When NiPt<sub>2</sub>Si (space group Fmmm) is calculated with PET-OMat-S (machine-learned potential), the highest zone-centre vibration of the computed cell is 352.8 cm⁻¹.

When Ga<sub>2</sub>AuAgSe<sub>4</sub> (space group Ama2) is calculated with PET-MAD-S 1.6 (machine-learned potential), the highest zone-centre vibration of the computed cell is 275.1 cm⁻¹ and the energy relative to the I-4 order is 60.66 meV/atom.

When Zr<sub>2</sub>SrBaO<sub>6</sub> (space group Pmma) (Pmma order with 67% unlike pairs) is calculated with GGA-PBEsol, the highest zone-centre vibration of the computed cell is 788.2 cm⁻¹ and the energy relative to the Imm2 order is 2.420 meV/atom.

When BiTi<sub>2</sub>Sc<sub>2</sub>Sb (space group Cmmm) is calculated with MACE-MPA-0 (machine-learned potential), the highest zone-centre vibration of the computed cell is 203.1 cm⁻¹ and the energy relative to the I4mm order is 2.167 meV/atom.

When In<sub>3</sub>AgAu<sub>3</sub>Sb<sub>2</sub> (space group C222) is calculated with PET-OMAD-S (machine-learned potential), the highest zone-centre vibration of the computed cell is 160.8 cm⁻¹ and the energy relative to the I-4m2 order is -2.010 meV/atom.

We ran MACE-MPA-0 (machine-learned potential) on Ni<sub>2</sub>V<sub>3</sub> (space group C2/c) and found that its highest zone-centre vibration of the computed cell is 209.1 cm⁻¹.

We ran MACE-MPA-0 (machine-learned potential) on AuCu3-type Tl<sub>3</sub>Y and found that its highest zone-centre vibration of the computed cell is 109.5 cm⁻¹.

We ran PET-OMat-S (machine-learned potential) on Sn<sub>2</sub>Os<sub>5</sub>Si (space group I4/mmm) and found that its highest zone-centre vibration of the computed cell is 295.4 cm⁻¹.